Calculated properties

Formula & Space group & Method & Remark & Enthalpy of mixing ΔH$_{mix}$ from the C2/m end members In$_{2}$Hf$_{2}$O$_{7}$ and In$_{2}$Si$_{2}$O$_{7}$ [meV atom⁻¹] \\
\hline
monoclinic In$_{2}$HfSiO$_{7}$ & Cm & GGA-PBE & doubtful: it includes the strain energy of another functional's geometry & 0.531 \\